Formula  Case  Method  Remark  Minimum O(molecule)–W(surface) distance [Å]  Minimum Ru(molecule)–W(surface) distance [Å]  Largest Ru-O bond stretch on adsorption [%]  net QTAIM (Bader) charge of the adsorbed species [e]
W(110)-(2×1)-O (0.5 ML, threefold hollow sites)  RuO4 adsorbed, 1.13 nm² cell  r2SCAN+rVV10  a bond of the adsorbed molecule is much longer than in the gas; includes a rearrangement of the surface  2.06  2.80  25  -2.48